Within BLYP, monoclinic K2RuBr6 (C2/m) is found to have a net magnetization of 0.22 μB per atom. A slab model of the (0001) surface of Li2NiO2 (ca. 10 Å thick, outermost lithium exchanged for copper) was studied in AM05, where its net magnetization equals 0.38 μB per atom. Within GGA-PBEsol, a rhombohedral La2CoMnO6(11-20) slab (10.9 Å thick) is found to have a net magnetization of 0.52 μB per atom. The (100) surface of Fe5B2 (Cmmm) (7.2 Å film) was studied in HSE, where its net magnetization equals 1.99 μB per atom.